Crystal	Space group	Case	Method	Remark	Result
NbFeO2S2	Pm	at 8 GPa	DFT-PBEsol	-	calculated energy band gap 0.00 eV
Nb2GeS	Imm2	-	DFT-PBE	doubtful: it includes the strain energy of another functional's geometry	formation energy -0.66 eV atom⁻¹